Calculated properties

r²SCAN gives Ge-substituted Zn2SnO4 (P4122) (3.12% Zn-site substitution, [Ge] = 7.7×10²⁰ cm⁻³) (periodic supercell, dopant charge state q = 0, site next to 6 O, undoped r2SCAN cell parameters, site point group 2, SOC not included) (remark: not checked against measurements; another form is close in energy, and other methods may prefer it) a VBM shift upon doping, with host-core alignment of -0.029 eV, a spectral weight retained by the valence band edge of 90 %, a percentage contribution of germanium to the valence band maximum (VBM) of 0.0 %, a doping-induced conduction band edge shift (aligned at the host cores) of -0.165 eV, a conduction-band-edge spectral weight after doping of 97 % and a Ge character of the CBM of 2.4 %. r²SCAN+rVV10 gives a free-standing HfO2 slab (parent phase: polar orthorhombic Pca21, orientation: (110), cation layers: 8) (peroxide-type oxygen adsorption on both sides, 1 O per side per 36 Å² cell, polar c-axis) (remark: not checked against measurements) a cation-plane spacing d(1–2), numbered from the outermost plane, mean of top and bottom of 1.435 Å, a cation-plane spacing d(2–3), numbered from the outermost plane, mean of top and bottom of 2.114 Å, a cation-plane spacing d(3–4), numbered from the outermost plane, mean of top and bottom of 1.548 Å and a cation-plane spacing d(4–5), numbered from the outermost plane, mean of top and bottom of 2.060 Å. r²SCAN predicts that an O vacancy near the interface of a SiO2 layer on the polar faces of Al0.25Ga0.75N (1.4 Å into the amorphous SiO2 from interface 1, the metal face, (0001), of Al0.25Ga0.75N against SiO2, at a site bonded to 1 Ga + 2 Si, Fermi level at the VBM of Al0.25Ga0.75N, against O2 molecules) (remark: one site in one model; includes a wider rearrangement of the stack; not checked against measurements) has a ΔHf (q = -1) of 8.17 eV and a ΔHf (q = -2) of 10.53 eV. r²SCAN predicts that substitutional Na on the Si site in hexagonal Pd2Si in P-62m, #189 (most favorable crystallographically distinct site, rich conditions limited only by the pure elements or spontaneous vacancies, no other intermetallics or compounds included) (remark: not checked against measurements) has a defect formation energy of dissolved Na, Pd-rich chemical potentials, bulk Na reference of -0.35 eV and a defect formation energy of dissolved Na, Si-rich chemical potentials, bulk Na reference of 1.73 eV. rev-vdW-DF2 predicts that an ordered monolayer of the phosphonic acid C12H24F3O3P (R-PO(OH)2 → RPO3H* + ½ H2, R = 12,12,12-trifluorododecyl) on bare Rh(111) (4.02 molecules per nm², 1 per cell) (remark: this kind of calculation missed its lab check; such tilts were far too large) has a chain tilt with respect to the substrate normal of 45 degrees. rev-vdW-DF2 gives Ir(100) with adsorbed CH3CO a shortest C–Ir bond length between adsorbate and surface of 2.10 Å, a shortest O–Ir bond length between adsorbate and surface of 2.13 Å, an internal C-H bond length of the adsorbate of 1.10 Å, a C–C bond length in the adsorbate of 1.50 Å and an internal C-O bond length of the adsorbate of 1.41 Å. r²SCAN+rVV10 gives diamond(111), with one H on each top C atom, after adsorbing 9.1 O per nm² (0.88 nm² cell) (remark: from a provisional projection) an ICOHP_avg,before of retained C–C back bonds for surface C that ends up bonded to 1 added O of -10.78 eV and a final-state average ICOHP of the unbroken back bonds to C of surface C atoms having 1 added O neighbours of -10.73 eV. HISS predicts that an O vacancy near the interface of Al2O3 on GaN(0001) (1.1 Å into the amorphous Al2O3 from interface 2, the N face, (000-1), of GaN against Al2O3) (remark: one site in one model; one charge is only metastable; the glass itself may hold the carrier; the defect moves or rebonds away from this site; the same calculation in HSE06 missed its lab check) has a defect transition level (0/-1) above EV of GaN of 4.26 eV and a defect transition level (-1/-2) above EV of GaN of 4.61 eV. r²SCAN on r²SCAN+rVV10 geometries predicts that one triplet O2 molecule in non-crystalline MgAl2O4 (most stable location in one simulation box, center-to-nearest-atom distance in undisturbed glass: 2.22 Å, shortest O···O contact: 2.44 Å) (remark: not checked against measurements; a learned potential made the glass; the search can miss sites where the gas takes an electron or reacts) has an insertion energy (from the gas phase, negative when bound) of 1.64 eV. HSE06 on r²SCAN geometries predicts that In2O3 (cubic, Ia-3) with a substitutional Mo content of 9.5×10²⁰/cm³ (3.12% of In lattice sites) (periodic supercell, dopant charge state q = 0, site next to 6 O, undoped r2SCAN cell parameters, site point group -3, SOC not included) (remark: not checked against measurements; another form is close in energy, and other methods may prefer it) has a doping-induced conduction band edge shift ΔEc for the lowest split level (majority spin) of -0.274 eV, a spectral weight of the lowest level arising from conduction-band-edge splitting in the majority-spin channel of 15 %, an energy shift upon doping of the second-lowest majority-spin level of the split conduction band minimum of 0.129 eV and a majority-spin spectral weight of the second-lowest level of the split bottom of the conduction band of 84 %. HSE gives substitutional Ti on the Al site neighboring substitutional S on the N site in wurtzite AlN (charge 0, spin 1, about C3v symmetry, nucleus: Al with 4 N at 1.84 to 1.91 Å, 3.19 Å from the atom with the most spin, mean of 6 alike) a ²⁷Al nuclear quadrupole coupling constant (NQCC) of -4.10 MHz, an asymmetry parameter η of 0.86, a spin density integrated over the atom's Voronoi cell of 0.011 electrons, a Ns↑ − Ns↓ in the atom's PAW sphere of 0.001 electrons, a PAW-sphere p spin population of the atom of 0.001 electrons and a Nd↑ − Nd↓ in the atom's PAW sphere of 0.001 electrons. rev-vdW-DF2 gives the reaction SiClOC(CH3)(CHC(CH3)(O))* → SiOC(CH3)(CHC(CH3)(O))* + Cl* on Co/Si-terminated CoSi2(110) (remark: not checked against measurements) a surface reaction energy ΔE, each adsorbate in its own cell of 0.48 eV. optB86b-vdW on r²SCAN geometries predicts that V on Al's site in CuAl2 in I4/mcm (remark: not checked against measurements) has a solution energy of V relative to bulk V and bulk Al of 0.77 eV. ωB97X-D3(BJ) gives gaseous Mo(C2H5)2Cl2 a dipole moment μ of 5.66 D. r²SCAN+rVV10 predicts that a C atom (in C4FeO4; bonded to O and Fe; one of 4 alike) of the adsorbed product of the step Fe(CO)5 → Fe(CO)4* + CO on NH2- and NH-covered beta-phase Si3N4(0001) (6.0 and 6.0 per nm², respectively) (coverage 0.67 × 10¹⁴ cm⁻²) (remark: the product may have lower forms) has a d(C–O) of 1.16 Å, a d(C–Fe) of 1.78 Å and a z coordinate relative to the highest non-hydrogen atom of the slab without adsorbate of 2.1 Å. transition-state theory on r²SCAN+rVV10 predicts that the reaction BCl3(g) → BCl2* + Cl* (dissociative adsorption) at two bonded surface atoms (bare Ge and bare Ge) on otherwise H-covered Ge(110) (1.36 nm² cell) (remark: this method missed its lab check on barriers; a barrierless path may exist) has a common logarithm of the barrier-crossing frequency per free site, in s⁻¹, from the gas at 1 Torr and 300 °C of 3.6, a common logarithm of the barrier-crossing frequency per free site, in s⁻¹, from the gas at 1 Torr and 400 °C of 3.4, a common logarithm of the barrier-crossing frequency per free site, in s⁻¹, from the gas at 1 Torr and 500 °C of 3.2, a log10 of the rate constant in s⁻¹ from the adsorbed state at 300 °C of 11.4, a log10 of the rate constant in s⁻¹ from the adsorbed state at 400 °C of 11.5 and a log10 of the rate constant in s⁻¹ from the adsorbed state at 500 °C of 11.6. HSE predicts that substitutional Mg on the Al site in θ-Al2O3 (charge +1, spin 1, on the Al site with 6 O at a mean 1.93 Å, about Cs symmetry, nucleus: O with 3 Al at 1.77 to 1.90 Å, 3.06 Å from the atom with the most spin) has a ¹⁷O Fermi contact term of -2.29 MHz, an anisotropic ¹⁷O hyperfine coupling constant b (A∥ = a + 2b) of -2.61 MHz, an electric quadrupole interaction constant eQV_zz/h of O-17 of 2.33 MHz, an asymmetry parameter η of 0.39, a spin density integrated over the atom's Voronoi cell of 0.032 electrons and a Ns↑ − Ns↓ in the atom's PAW sphere of 0.001 electrons. GGA-PBEsol gives silver diffusion along the (11-21)[1-100] symmetric tilt grain boundary in hexagonal close-packed ruthenium (remark: the same calculation in r2SCAN missed its lab check) an E(substitutional Ag) − E(most stable Ag state there) of 0.00 eV and an energy of the Ag_Ru–V_Ru pair relative to the most stable Ag state there of 1.70 eV. r²SCAN ΔSCF on r²SCAN+rVV10 geometries gives an O atom (in ClMoO2; bonded to Mo, and to Si of the surface; one of 2 alike) of reacted MoO2Cl2 (split into ClMoO2 (on Si) and Cl (on Si)) on clean Si(100)-p(2×2) surface with asymmetric dimers (coverage 0.85 × 10¹⁴ cm⁻²) (remark: its lab check passed, but had no case like this; other products may be lower) an O 1s binding energy (referenced to the vacuum level of the adsorbate-free surface, calibrated to one measured line) of 535.70 eV. rev-vdW-DF2 gives the reaction Mo(C6H6)2* → Mo(cyclo[CCHCHCHCHCH])(C6H6)* + H* on Mo(321) precovered with 10.8 O per nm² (periodic surface cell of 1.67 square nanometres) a C-H bond length in the transition state (breaking bond) of 1.57 Å, an absolute value of the transition-state imaginary frequency, frozen slab of 970 cm⁻¹, a q_Bader(ads) at the TS of 0.22 e and a change in forward activation energy on including zero-point energy of -0.15 eV. LAK on r²SCAN geometries predicts that an In atom (bonded to 6 O at 2.05 to 2.34 Å) in amorphous InGaO_x (In/Ga = 3/1) (non-defective cell, melt-quench realization 6) (remark: such values missed their lab check, which had only other elements; a learned potential made the glass) has a ¹¹⁵In nuclear quadrupole coupling constant (C_Q) of -253 MHz. G0W0@ωB97X-D3(BJ)//ωB97X-D3(BJ) gives gaseous InCl2(NMe3) (name: dichloro(trimethylamine)indium) (remark: not checked against measurements) an IE of occupied level 25, numbered from the top with degenerate levels merged of 30.0 eV. HISS predicts that a regular Si-Si bond with an added F atom near the SiO2/Si0.75Ge0.25(001) interface, Si0.75Ge0.25 strained to Si (located in Si0.75Ge0.25, interface 1 at a distance of 1.6 Å) (remark: one site in one model; a metastable level in HSE06; its depth differs with its charge; the same calculation in HSE06 missed its lab check) has a defect transition level (+1/0) above EV of Si0.75Ge0.25 of 1.17 eV and a defect transition level (0/-1) above EV of Si0.75Ge0.25 of 0.54 eV. DD-RSH-CAM predicts that substitutional Bi on the Sc site in cubic Sc2O3 (Wyckoff 8a site, 6-fold coordinated by O, mean neighbour distance 2.12 Å) (remark: spin-orbit coupling matters here, and is left out; the host's gap may be too wide) has a transition level (0/2+) above Ev of 2.99 eV, a transition level (0/2+) below Ec of 4.29 eV, a transition level (2-/0) above Ev of 5.84 eV and a transition level (2-/0) below Ec of 1.44 eV. r²SCAN+rVV10 on rescaled rev-vdW-DF2 geometries predicts that Mo substituted for a single top-layer Si atom at the Si/Ti-terminated (131) face of C54-structured TiSi2 (lattice parameters a < b < c) (remark: the same calculation in rev-vdW-DF2 missed its lab check on pure metals) has an E_sub (Mo replacing Si, solid Mo and Si as references) of 1.79 eV and a segregation energy ΔE_seg referenced to a like site 4.6 Å beneath the surface (negative values favour this site) of 0.03 eV. r²SCAN with a full core hole gives an O atom (neighbours Ga at 1.83 Å (which has 4 O), Ga at 1.90 Å (4 O), Zn at 1.98 Å (4 O); 3.75 Å from the defect) at an O vacancy (charge 0; the missing O was bonded to 2 Ga and 2 Zn; nearest metals Ga at 1.2 Å, Ga at 1.6 Å, Zn at 2.4 Å, Zn at 2.4 Å and Zn at 3.4 Å) in amorphous GaZnO_x (Ga/Zn = 1/1) (1 eV broadening, energies calibrated against the measured ZnO peak) (remark: not checked against measurements; a learned potential made the glass) an O K-edge XAS peak cross-section (1st of 3 peaks) of 0.97 Mb, a σ_peak (O K-edge, 2nd of 3 peaks) of 1.08 Mb and a σ_peak (O K-edge XAS, peak 3 of 3) of 0.42 Mb. RPBE predicts that Re diffusion along the coincident-site Mo(110)/TiN(111) heterointerface (Ti-terminated TiN) (near-coincidence 14:13 cell, rotated through 0.8°, TiN layer under 0.2% and -2.7% in-plane strain) (remark: the same calculation in r2SCAN missed its lab check; an idealized interface) has a ΔE for moving the solute from its most stable bulk Mo site to the segregation site (negative = downhill) of -0.29 eV. rev-vdW-DF2//r²SCAN+rVV10 predicts that SiH2(NEt2)2 adsorbed on fluorinated rutile SnO2(110), with 4.7 terminal F and 4.7 bridging F per nm² (0.58 intact molecules per nm²) (remark: not checked against measurements; its spin isn't that in which it was relaxed; the gap nearly closes, so it's sensitive to the cell and method; depends on the slab's thickness; at best metastable, as a reacted form is lower in r2SCAN+rVV10) has an adsorption energy (negative if bound) of -1.97 eV. HISS gives a Ga vacancy defect neighboring substitutional Hf on the Ga site in β-Ga2O3 in C2/m, #12 (first Ga site 4-coordinate by O, mean 1.84 Å, second Ga site 4-coordinate by O, mean 1.84 Å, spin-only moments 2 μB (charge +2) and 1 μB (charge +1)) (remark: one charge is never the lowest (negative U); the pair isn't bound at some charges; the carrier changes its orbital on the way; one vibration describes it poorly; the host also self-traps holes; such barriers missed their lab check, and real ones can be far lower) an activation barrier for capture of a hole at charge +1, Marcus model of 0.02 eV. r²SCAN+rVV10 gives a bilayer of GaSe-type GaInS2 (S-Ga-In-S from the bottom) in AbbA BccB stacking (stacking written from the bottom layer up, anion sites capitalized) an interlayer gap Δz between the interfacial atomic planes of 3.088 Å, an interlayer shear frequency ωS in the rigid-layer model of 15.7 cm⁻¹ and a layer-breathing mode (LBM) frequency for rigid layers of 27.9 cm⁻¹. HSE gives N_i point defect near the SiO2-on-Si3N4 interface (1.2 Å from interface 1 in a-SiO2, bonded to 1 N for q = +3 and to 3 Si for q = -3) (remark: one site in one model; the defect moves or rebonds away from this site; its depth differs with its charge) a net magnetic moment (spin only) in charge state +1 of 0.00 μB, a nearest-neighbor distance of the N atom, to Si, charge state +1 of 1.694 Å and an intrinsic atomic orbital (IAO) partial charge of N in charge state +1 of -1.15 e. r²SCAN gives an O atom (bonded to 2 Ga and 1 Zn; 3.31 Å from the defect) at an O vacancy (charge 0; the missing O was bonded to 1 Ga and 3 Zn; nearest metals Zn at 1.5 Å, Ga at 2.2 Å, Zn at 2.4 Å, Zn at 2.6 Å and Ga at 3.1 Å) in amorphous mixed oxide of indium, gallium and zinc in the atomic proportions 1:3:6 (remark: such values missed their lab check; a learned potential made the glass; it may ionize in a larger cell) a nuclear quadrupole coupling constant C_Q of ¹⁷O of 2.98 MHz and an electric field gradient asymmetry parameter of 0.79.